First-principles data

At the LAK on r2SCAN geometries level, an O atom (bonded to 1 In, 1 Ga and 1 Zn; 3.27 Å from the defect) at an O vacancy (charge 0; the missing O was bonded to 2 In, 1 Ga and 1 Zn; nearest metals In at 1.8 Å, Zn at 1.9 Å, Ga at 2.2 Å, In at 2.7 Å and Zn at 3.2 Å) in InGaZnO4 in the amorphous phase (remark: such values missed their lab check; a learned potential made the glass) shows a C_Q (e²qQ/h) of ¹⁷O of 3.83 MHz.